formula	symmetry	functional	calculated band gap [eV]
AlIn3	Pm-3m	PBEsol	0.00